Simulation summary

Crystal, Symmetry, Functional, Remark, Mean Fermi velocity ⟨vF⟩ [10⁵ m/s]
SnHgS2, P4mm, rev-vdW-DF2, -, 7.967
BiIn, P4/mmm, SCAN, doubtful, 10.21